* As3La4PPd2Pt2 (C2, monoclinic), (001) biaxial strain, ε = -1%: DFT-r2SCAN longest As–neighbour distance in the first coordination sphere 2.528 Å, relative change in the (001) interplanar spacing 0.782 %